Calculated properties

PW6B95-D3(BJ)//ωB97X-D3(BJ) gives the homogeneous gas-phase protolytic reaction between MoOCl₃ and H₂O₂ producing MoO(OOH)Cl₂ and HCl (remark: the same calculation in ωB97M-V missed its lab check on transition metals' reaction enthalpies) an enthalpy of reaction at 298 K of -12.1 kJ mol⁻¹.
r2SCAN meta-GGA predicts that a Si–Al defect pair (Si_B–Al_B) in h-boron nitride [P6₃/mmc, No. 194] (expt. lattice, Q = -1) has a q_Bader(B) averaged over 2 atoms 3.0 Å from the defect center of 2.22 e, a Bader effective charge of an individual N atom at a distance of 3.1 Å from the defect center of -2.31 e, a q_Bader(N) averaged over 2 atoms 3.2 Å from the defect center of -2.22 e, a Bader effective charge of an individual B atom at a distance of 3.3 Å from the defect center of 2.22 e, a Bader effective charge of an individual B atom at a distance of 3.7 Å from the defect center of 2.22 e and a Bader effective charge of an individual B atom at a distance of 3.8 Å from the defect center of 2.21 e.
ωB97M-V//ωB97X-D3(BJ) gives gaseous Cr(CO)5(OH2)⁻ (in loosely held pieces, anion of: aquapentacarbonylchromium) a ground-state spin multiplicity (2S + 1) of 2.
binary-encounter-Bethe (BEB) theory on G0W0 levels//ωB97X-D3(BJ) gives gaseous GeCl2(PH3) (name: dichloro(phosphine)germanium) (remark: not checked against measurements) an electron impact energy at maximum σ_ion of 61 eV.